crystal; space group; case; theory; remark; net spin moment [Bohr magnetons per atom]; measured
Fe2O3; R-3c, #167; +0.5% uniaxial strain along [1-100]; PBE; -; 0.40; unstrained Fe2O3 (α (hematite), R-3c): saturation moment per atom = 0.002 μB (in a saturating field, along perpendicular to [111], weak ferromagnetic moment of canted antiferromagnet)
CrTiCN; P4/mmm, #123; -3% uniaxial strain along [100]; PBE; not the ground state; 0.59; -
Ta3Hf2MnSb2; Pm, #6; -; PBEsol; -; 0.11; -
CaTaFe4; F-43m, #216; +3% biaxial strain in the (001) plane, other dimensions held; PBEsol; -; 1.04; -
MnFe2Pd3Ni6; Pmm2, #25; +2.4% biaxial strain in the (001) plane; PBEsol; -; 1.21; -
Fe2PtNi5; Pmmm, #47; -3.6% biaxial strain in the (100) plane, other dimensions held; PBEsol; -; 1.15; -
TaReS2Se2; P3m1, #156; -; AM05; -; 0.00; -
Mo2V2S7Te; P3m1; -; PBE+D3(BJ); -; 0.13; -